| Compound | Case | Method | Remark | Result |
|---|---|---|---|---|
| amorphous In₂O₃ | In atom (with a share of the trapped electrons; neighbours O at 2.14, 2.15, 2.17, 2.18 and 2.27 Å; nearest metal In at 3.12 Å; 2.39 Å from the defect) at an O vacancy (charge 0; the missing O was bonded to 3 In; nearest metals In at 1.9 Å, In at 2.4 Å, In at 3.1 Å, In at 3.7 Å and In at 3.8 Å) | HSE06 ΔSCF on r²SCAN geometries | not checked against measurements; a learned potential made the glass; the structure isn't a minimum in HSE06; it may ionize in a larger cell; includes a lasting rearrangement of the glass | ΔEB(In 3d) with respect to the pristine-film In average -0.19 eV |
| InP | H interstitial, charge +1, atom: In with 1 H at 2.14 Å and 3 P at 2.50 Å, 2.1 Å from the defect | r²SCAN ΔSCF | such values missed their lab check, which had only other elements; one k-point can split like atoms by about 0.3 eV | In 3d binding energy shift with respect to the pristine bulk 0.87 eV; initial-state contribution to the In 3d core-level shift relative to the perfect crystal 0.87 eV; screening contribution to the In 3d binding-energy shift with respect to the pristine crystal 0.00 eV |
| amorphous InGaZnO4 of low density (4.75 g/cm³) | In atom (neighbours O at 2.08, 2.08, 2.12, 2.24, 2.28 and 2.39 Å; nearest metal Ga at 3.01 Å), defect-free, quenched sample 2 | HSE06 ΔSCF on r²SCAN geometries | not checked against measurements; a learned potential made the glass | ΔEB(In 3d) with respect to the pristine-film In average -0.54 eV |
| a-In-Ga-O (cation ratio In:Ga = 1:5) | In atom (with a share of the trapped electrons; neighbours O at 2.18, 2.18, 2.23 and 2.42 Å; nearest metal Ga at 2.64 Å; 1.52 Å from the defect) at an O vacancy (charge 0; the missing O was bonded to 1 In and 2 Ga; nearest metals In at 1.5 Å, Ga at 1.8 Å, Ga at 2.5 Å, Ga at 3.4 Å and Ga at 3.7 Å) | LAK ΔSCF on r²SCAN geometries | not checked against measurements; a learned potential made the glass | ΔEB(In 3d) with respect to the pristine-film In average -0.03 eV |
| amorphous In-Zn oxide (In:Zn = 1:1) | In atom (neighbours O at 2.11, 2.12, 2.14, 2.15 and 2.16 Å; nearest metal Zn at 3.19 Å; 2.42 Å from the defect) at interstitial H (charge +1; as a hydroxyl; nearest metals Zn at 2.2 Å, Zn at 2.3 Å, In at 2.4 Å, Zn at 2.8 Å and In at 2.9 Å) | LAK ΔSCF on r²SCAN geometries | not checked against measurements; a learned potential made the glass; without the cell's charged background, about 0.2 eV higher per unit of positive charge | ΔEB(In 3d) with respect to the pristine-film In average 0.03 eV |
| amorphous In-Ga oxide (In:Ga = 3:1) | In atom (neighbours O at 2.05, 2.12, 2.16, 2.18 and 2.23 Å; nearest metal Ga at 2.99 Å), defect-free, quenched sample 1 | HSE06 ΔSCF on r²SCAN geometries | not checked against measurements; a learned potential made the glass | ΔEB(In 3d) with respect to the pristine-film In average 0.16 eV |
| Si | substitutional C dopant adjacent to a substitutional In dopant, charge -1, atom: In with 1 C at 2.31 Å and 3 Si at 2.56 Å, part of the defect | r²SCAN ΔSCF | such values missed their lab check, which had only other elements; one k-point can split like atoms by about 0.3 eV | In 3d XPS chemical shift vs. In on the Si site (q = -1) 0.37 eV; initial-state contribution to the In 3d core-level shift relative to substitutional In on the Si site in charge state -1 0.23 eV; final-state relaxation contribution to the In 3d BE shift (reference: In on the Si sublattice at charge -1) 0.14 eV |
| amorphous In-Ga-Zn oxide (In:Ga:Zn = 2:1:1) | In atom (neighbours O at 2.12, 2.14, 2.15, 2.19 and 2.35 Å; H at 1.75 Å; nearest metal Ga at 2.97 Å; 1.75 Å from the defect) at interstitial H (charge -1; as H on metal; nearest metals In at 1.8 Å, In at 1.9 Å, Ga at 2.8 Å, In at 3.4 Å and Ga at 3.5 Å) | r²SCAN ΔSCF | not checked against measurements; a learned potential made the glass; usually not the lowest form at this charge; without the cell's charged background, about 0.2 eV higher per unit of positive charge | ΔEB(In 3d) with respect to the pristine-film In average -0.24 eV |
| amorphous In-Ga-Zn oxide (In:Ga:Zn = 1:2:1) | In atom (with a share of the trapped electrons; neighbours O at 2.08, 2.17, 2.34 and 2.34 Å; nearest metal In at 2.73 Å; 3.35 Å from the defect) at an O vacancy holding one H (charge -1; as H on metal; the missing O was bonded to 1 Ga and 3 Zn; nearest metals Zn at 1.7 Å, Zn at 1.8 Å, Zn at 2.3 Å, Ga at 2.8 Å and In at 3.5 Å) | r²SCAN ΔSCF | not checked against measurements; a learned potential made the glass; metals trap two of the electrons, and in HSE06 such forms are almost never as stable as charge +1; without the cell's charged background, about 0.2 eV higher per unit of positive charge | ΔEB(In 3d) with respect to the pristine-film In average -0.49 eV |
| amorphous 4:1:1 indium-gallium-zinc oxide | In atom (with a share of the trapped electrons; neighbours O at 2.07, 2.21, 2.21, 2.38 and 2.42 Å; nearest metal Ga at 2.86 Å; 1.81 Å from the defect) at an O vacancy holding one H (charge -1; as H on metal; the missing O was bonded to 4 In; nearest metals Ga at 1.7 Å, In at 1.7 Å, In at 1.8 Å, In at 3.2 Å and Zn at 3.6 Å) | r²SCAN ΔSCF | not checked against measurements; a learned potential made the glass; it may ionize in a larger cell; metals trap two of the electrons, and in HSE06 such forms are almost never as stable as charge +1; without the cell's charged background, about 0.2 eV higher per unit of positive charge | ΔEB(In 3d) with respect to the pristine-film In average -0.12 eV |
| amorphous In-Zn oxide (In:Zn = 2:1) | In atom (neighbours O at 2.05, 2.08, 2.16, 2.19 and 2.21 Å; nearest metal In at 3.04 Å; 2.76 Å from the defect) at an O vacancy (charge +2; the missing O was bonded to 3 In; nearest metals In at 2.2 Å, In at 2.2 Å, In at 2.8 Å, In at 3.3 Å and In at 3.6 Å) | LAK ΔSCF on r²SCAN geometries | not checked against measurements; a learned potential made the glass; includes a lasting rearrangement of the glass; without the cell's charged background, about 0.2 eV higher per unit of positive charge | ΔEB(In 3d) with respect to the pristine-film In average 0.33 eV |
| Al₂O₃ on In₃GaZn₂O₈ (both amorphous) | In atom (bonded to 5 O at 2.05 to 2.18 Å; 2.5 Å from the defect's centre; 5.0 Å into the amorphous In3GaZn2O8 from the interface) at an O vacancy with added F (charge +1; 2.6 Å into the amorphous In3GaZn2O8 from the interface) in a stack | HSE06 ΔSCF | atoms' shifts narrowly missed their lab check; one small model of the interface | In 3d BE shift (reference: mean peak position inside the amorphous In₃GaZn₂O₈, defect absent) 0.34 eV |
| amorphous 1:1:4 indium-gallium-zinc oxide | In atom (with a share of the trapped electrons; neighbours O at 2.15, 2.17, 2.27, 2.36 and 2.53 Å; nearest metal In at 2.90 Å; 3.18 Å from the defect) at interstitial H (charge -1; as a hydroxyl; nearest metals Zn at 2.2 Å, Zn at 2.7 Å, In at 2.7 Å, Zn at 2.7 Å and Zn at 2.8 Å) | HSE06 ΔSCF on r²SCAN geometries | not checked against measurements; a learned potential made the glass; it may ionize in a larger cell; metals trap two of the electrons, and in HSE06 such forms are almost never as stable as charge +1; without the cell's charged background, about 0.2 eV higher per unit of positive charge | ΔEB(In 3d) with respect to the pristine-film In average -0.67 eV |
| a-In-Ga-O (cation ratio In:Ga = 2:1) | In atom (neighbours O at 2.03, 2.12, 2.14, 2.14, 2.48 and 2.52 Å; nearest metal Ga at 3.16 Å; 2.4 Å from the defect) at interstitial H (charge +1; as a hydroxyl; nearest metals Ga at 2.4 Å, In at 2.4 Å, Ga at 2.6 Å, Ga at 2.6 Å and In at 2.8 Å) | HSE06 ΔSCF on r²SCAN geometries | not checked against measurements; a learned potential made the glass; includes a lasting rearrangement of the glass; without the cell's charged background, about 0.2 eV higher per unit of positive charge | ΔEB(In 3d) with respect to the pristine-film In average 0.27 eV |
| β-Ga₂O₃ | In-for-Ga substitution adjacent to a vacant O site, charge 0, on the O site with 3 Ga at 1.84 to 1.94 Å and the Ga site with 4 O at 1.84 to 1.87 Å, atom: In with 3 O at 2.06 to 2.12 Å and 1 Ga at 2.56 Å, part of the defect | PBEsol ΔSCF on r²SCAN geometries | such values missed their lab check, which had only other elements | In 3d XPS chemical shift vs. In on the Ga site (q = 0) 0.00 eV |
| amorphous SiO₂ on an amorphous InGaZnO₄ substrate (structural model 2) | In atom (bonded to 5 O at 2.12 to 2.19 Å and 1 F at 2.36 Å; bonded to the added F; 1.8 Å into the amorphous InGaZnO4 from the interface) at an O vacancy with added 2 F (charge 0; 1.5 Å into the amorphous InGaZnO4 from the interface) in a stack | HSE06 ΔSCF | atoms' shifts narrowly missed their lab check; one small model of the interface; includes a wider rearrangement of the stack | In 3d BE shift (reference: mean peak position inside the amorphous InGaZnO₄, defect absent) 0.76 eV |